DFT results

Q: What does DFT-r2SCAN give for Fe3 Si2 Y1 (P6/mmm, No. 191)?
A: The calculated bandgap energy is 0.0 eV.

Q: What does r²SCAN+rVV10 give for Ru1 Sc2 Zn1 (P4/mmm, No. 123)?
A: The bulk modulus is 110 GPa.

Task: estimate the DFT-r2SCAN result for PaSc3Ir3PtSb3Te (R3m).
Answer: E_f -1.1 eV atom⁻¹

Task: estimate the DFT-HSE06 result for C1 F1 Mg1 Sc1 (P6_3mc, No. 186).
Answer: calculated bandgap energy 2.8 eV

Task: estimate the DFT-r2SCAN result for Ge2 La3 Nb2 (Pmmm, No. 47).
Answer: mean atomic volume 30 Å³ per atom

Task: estimate the r²SCAN+rVV10 result for Ca1 Cd4 F5 H6 O7 Tl1 (Pm, No. 6).
Answer: crystallographic density Dx 5.47 g/cm^3, energy relative to the most stable decomposition products 51 meV atom⁻¹ and cohesive energy Ec 3.76 eV atom⁻¹

Task: estimate the DFT-r2SCAN result for La3Si3Sb (C2/m).
Answer: crystallographic density Dx 5.25 g/cm^3, energy relative to the most stable decomposition products 72 meV atom⁻¹, cohesive energy Ec 4.96 eV atom⁻¹ and Fermi-level density of states 0.48 per eV per atom

Q: What does r²SCAN+rVV10 give for Hf1 La1 O6 Sb1 (P2_1/m, No. 11)?
A: The mean atomic volume is 14 Å³ per atom.

Q: What does DFT-r2SCAN give for Ga2 Mg1 O6 Si1 (Aem2, No. 39)?
A: The calculated minimum direct energy gap is 4.59 eV.

Task: estimate the DFT-r2SCAN result for Co3 H1(0001) surface (P6_3/mmc, No. 194).
Answer: vacuum work function 4.8 eV

Task: estimate the r²SCAN+rVV10 result for Ag2 Mn1 S1 Se3 (P1, No. 1).
Answer: mean atomic volume 22 Å³ per atom

Q: What does DFT-r2SCAN give for Mg1 Pd1 Si2 Sr4 (I4/mcm, No. 140)?
A: The calculated bandgap energy is 0.0 eV.